At the r2SCAN+rVV10 level, Cu2BeSiTe4 [I-4] shows a crystallographic density D_x of 5.67 g/cm^3, a formation energy with respect to competing phases of 6 meV per atom and a cohesive energy (E_coh) of 3.57 eV per atom. According to r2SCAN, Nb6Si5 [Ibam] has a crystallographic density D_x of 6.71 g/cm^3, a formation energy with respect to competing phases of 52 meV per atom, a cohesive energy (E_coh) of 6.26 eV per atom and a DOS at E_F of 0.51 per eV per atom. According to r2SCAN, GaPdSc [Pnma] has a crystallographic density D_x of 7.09 g/cm^3, a formation energy with respect to competing phases of -45 meV per atom, a cohesive energy (E_coh) of 4.54 eV per atom and a DOS at E_F of 0.45 per eV per atom. At the r2SCAN+U level, WFe2Ba3O9 [P6_3mc] shows a crystallographic density D_x of 6.90 g/cm^3 and a formation energy with respect to competing phases of -16 meV per atom. At the r2SCAN level, BiMgO3 [P21/c] shows a crystallographic density D_x of 7.30 g/cm^3, a formation energy with respect to competing phases of 117 meV per atom and a cohesive energy (E_coh) of 4.24 eV per atom. According to r2SCAN, Nb2Ta2C3 [C2/m] has a crystallographic density D_x of 11.11 g/cm^3, a formation energy with respect to competing phases of 10 meV per atom, a cohesive energy (E_coh) of 8.07 eV per atom and a DOS at E_F of 0.36 per eV per atom. According to r2SCAN, Cd15Sr2Na2 [R-3m] has a crystallographic density D_x of 6.96 g/cm^3, a formation energy with respect to competing phases of 15 meV per atom, a cohesive energy (E_coh) of 1.34 eV per atom and a DOS at E_F of 0.29 per eV per atom. According to r2SCAN+rVV10, ordered Cd0.2Zn0.8Te [P3m1] has a crystallographic density D_x of 5.73 g/cm^3, a formation energy with respect to competing phases of 18 meV per atom and a cohesive energy (E_coh) of 2.57 eV per atom. According to r2SCAN, Ta2Nb2AuC3 [P63/mmc] has a crystallographic density D_x of 12.43 g/cm^3, a formation energy with respect to competing phases of 22 meV per atom, a cohesive energy (E_coh) of 7.48 eV per atom and a DOS at E_F of 0.44 per eV per atom. At the r2SCAN level, ZnPdTm [P-62m] shows a crystallographic density D_x of 10.07 g/cm^3, a formation energy with respect to competing phases of 15 meV per atom and a DOS at E_F of 0.66 per eV per atom. At the r2SCAN+rVV10 level, InLa3Se6 [Cmc2_1] shows a crystallographic density D_x of 5.56 g/cm^3, a formation energy with respect to competing phases of 27 meV per atom and a cohesive energy (E_coh) of 5.07 eV per atom. According to r2SCAN+rVV10, InAl2P3 [Imm2] has a crystallographic density D_x of 3.31 g/cm^3, a formation energy with respect to competing phases of 4 meV per atom and a cohesive energy (E_coh) of 4.07 eV per atom.